| compound | symmetry | system | functional | remark | result | measured |
|---|---|---|---|---|---|---|
| MnCoGe | P-62m | - | GGA-PBEsol | - | N(E) within ~0.2 eV of EF 0.596 states/eV per atom; spin polarisation of the electronic states near the Fermi level -22.95 %; Hill shear modulus 62.87 GPa; VRH-averaged elastic modulus E 168.1 GPa; elastic stiffness constant C11 241.0 GPa; elastic stiffness constant C12 107.3 GPa | - |
| MnCo | P4/mmm | - | HSE | not the ground state; doubtful | N(E) within ~0.2 eV of EF 0.522 states/eV per atom; spin polarisation of the electronic states near the Fermi level -12.33 %; maximum atom-resolved spin moment 2.925 Bohr magnetons | - |
| BaIrRhO6 | P312 | at 8 GPa | optPBE-vdW | doubtful: the average over energy may be far from the value at the Fermi level itself, and can even change the other way | N(E) within ~0.2 eV of EF 0.618 states/eV per atom | - |
| Ni5LiP | P4/mmm | +1.5% strain applied along the [110] axis | r²SCAN | - | N(E) within ~0.2 eV of EF 0.835 states/eV per atom; spin polarisation of the electronic states near the Fermi level -58.72 %; maximum atom-resolved spin moment 0.511 Bohr magnetons; E_strain 1.492 meV atom⁻¹; uniaxial stress (tension positive) 2.831 GPa | - |
| La2Pt3Hg3 | Amm2 | under biaxial strain of -0.8% in the (001) plane | GGA-PBEsol | - | N(E) within ~0.2 eV of EF 0.524 states/eV per atom; E_strain 1.014 meV atom⁻¹; direction-averaged in-plane stress σip (positive for tension) -0.965 GPa | - |
| Fe7Ni2 | P-3m1 | - | rVV10 | - | N(E) within ~0.2 eV of EF 1.163 states/eV per atom; spin polarisation of the electronic states near the Fermi level -67.54 %; Hill shear modulus 72.41 GPa; VRH-averaged elastic modulus E 191.0 GPa; elastic stiffness constant C11 306.6 GPa; elastic stiffness constant C12 130.0 GPa | - |
| Pb2SnZnTe4 | P4/mmm | at 2 GPa | mBEEF | - | N(E) within ~0.2 eV of EF 0.176 states/eV per atom | - |
| FePt2Ni4 | C2/m | - | GGA-PBEsol | - | N(E) within ~0.2 eV of EF 1.245 states/eV per atom; spin polarisation of the electronic states near the Fermi level -64.55 %; maximum atom-resolved spin moment 2.903 Bohr magnetons | - |
| TaNb2Si3Ge3 | C2 | - | AM05 | - | N(E) within ~0.2 eV of EF 0.393 states/eV per atom | - |
| SnPdTe3Se | P3m1 | under biaxial strain of -0.75% in the (0001) plane | OFR2 | - | N(E) within ~0.2 eV of EF 0.417 states/eV per atom | - |
| Ta4TiAl3 | Fmmm | keeping the Zr4TiAl3 lattice | optB88-vdW | - | N(E) within ~0.2 eV of EF 1.083 states/eV per atom | - |
| MnAl | P4/mmm | - | OFR2 | - | N(E) within ~0.2 eV of EF 0.499 states/eV per atom; average electron speed at the Fermi level 4.943 10⁵ m/s; spin polarisation of the electronic states near the Fermi level -36.66 %; maximum atom-resolved spin moment 2.468 Bohr magnetons | MnAl (τ, P4/mmm): ordered moment = 1.94 μB (for Mn) |
| CoWP2 | P63/mmc | - | GGA-PBEsol | - | N(E) within ~0.2 eV of EF 0.471 states/eV per atom | - |
| SrCaAsN | Cmcm | keeping the SrCaAuN lattice | r²SCAN | - | N(E) within ~0.2 eV of EF 0.417 states/eV per atom | - |
| Al2GaP2As | I4mm | - | LDA (VWN) | - | N(E) within ~0.2 eV of EF 0.436 states/eV per atom | - |
| ZrSeTe | P21/m | at 4 GPa | HSE06+D3(BJ) | - | N(E) within ~0.2 eV of EF 0.102 states/eV per atom | - |
| NiPtBi3 | P21/m | - | r²SCAN | - | N(E) within ~0.2 eV of EF 0.486 states/eV per atom | - |
| Sc3Cu2Hg | P4/mmm | - | WC | - | N(E) within ~0.2 eV of EF 0.739 states/eV per atom | - |
| In3GaAs2Sb2 | Pm | - | MN15-L | - | N(E) within ~0.2 eV of EF 0.044 states/eV per atom | - |
| CaIn2Sb | P4/mmm | - | HLE17 | - | N(E) within ~0.2 eV of EF 0.391 states/eV per atom | - |
| Ni5Ag2Sb | I4/mmm | - | DFT-LDA | - | N(E) within ~0.2 eV of EF 0.701 states/eV per atom | - |
| Ti5Mo | P-3m1 | on the lattice of V5Mo | DFT-LDA | - | N(E) within ~0.2 eV of EF 1.438 states/eV per atom | - |
| Ag6Au2In | Immm | keeping the Cu2Ag6In lattice | SOGGA | - | N(E) within ~0.2 eV of EF 0.282 states/eV per atom | - |
| Pt7Co | Fm-3m | on the lattice of Ru7Co | PBEsol+SOC | - | N(E) within ~0.2 eV of EF 1.313 states/eV per atom; maximum atom-resolved spin moment 1.821 Bohr magnetons; largest orbital moment magnitude on any atom 0.032 Bohr magnetons | - |
| HfPd8 | I4/mmm | +3% strain along the [001] axis, no transverse cell relaxation | r²SCAN | - | N(E) within ~0.2 eV of EF 0.925 states/eV per atom; E_strain 9.223 meV atom⁻¹; uniaxial stress (tension positive) 6.034 GPa | - |
| ScGeSe3 | Cmc21 | - | MS-B86bl | - | N(E) within ~0.2 eV of EF 0.245 states/eV per atom | - |
| Sn4B2TeSe | P-6m2 | keeping the Sn4C2TeSe lattice | HSE12 | - | N(E) within ~0.2 eV of EF 0.276 states/eV per atom | - |
| Sc4PdPt2Ga | R-3m | +1.5% strain applied along the [0001] axis | DFT-LDA | - | N(E) within ~0.2 eV of EF 0.616 states/eV per atom | - |
| Ir2CuAl4 | R-3m | - | DFT-LDA | - | N(E) within ~0.2 eV of EF 0.269 states/eV per atom | - |
| Sc6MnGeN | F-43m | - | r²SCAN | - | N(E) within ~0.2 eV of EF 0.875 states/eV per atom; spin polarisation of the electronic states near the Fermi level -53.23 %; maximum atom-resolved spin moment 3.867 Bohr magnetons | - |
| Ca2MnO4 | I4/mmm | - | GGA-PBEsol | not the ground state | N(E) within ~0.2 eV of EF 0.210 states/eV per atom; spin polarisation of the electronic states near the Fermi level 99.19 %; maximum atom-resolved spin moment 2.281 Bohr magnetons | ordered moment = 2 μB (tetragonal, for Mn, 4.2 K) |
| NbSi3C4 | R3m | - | DFT-LDA | - | N(E) within ~0.2 eV of EF 0.400 states/eV per atom | - |